thermal ALD of TiSi2 on Si/Ti-terminated C54-TiSi2(131) (axes a < b < c) from Ti(CH3)2Cp2, then SiH2I2, doses: 10 Pa for 2 s then 100 Pa for 10 s, with 5 s purges; a mean-field microkinetic model on r²SCAN+rVV10//rev-vdW-DF2 (worse than guessing on published processes) (remark: this model missed its lab check; the model has no sink for the precursor's carbon, so any that stays limits growth; saturation is unsure, as dense layers rebuild the surface; no growth of TiSi2, with solid SiC favoured; that may be false, as this functional puts deposition too far uphill); net growth per cycle of silicon at a deposition temperature of 100 °C: 0.00 atoms/nm²; net growth per cycle of titanium at a deposition temperature of 100 °C: 0.00 atoms/nm²